Computed values

Crystal, Case, Functional, Remark, "Cu 2p3/2 binding energy (referenced to the Fermi level, calibrated to one measured line) [eV]", Binding energy offset of the copper 2p3/2 photoemission peak from the substrate's own peak [eV]
clean Cu(100), "surface Cu atom (bonded to H and 8 Cu; level with the adsorbate-free surface's top heavy atom; one of 4 alike) beside the adsorbed product of the step NH3 → NH2* + H* (NH3 dissociates at a bond to H), coverage = 0.99/nm2", PBEsol ΔSCF on r²SCAN+rVV10 geometries, the product may have lower forms, 932.61, -0.20